Calculated properties

With r²SCAN, we obtain for the (001) tetragonal Sr₂Ru₂Al₂B surface (I4/mmm) a work function of 2.49 eV.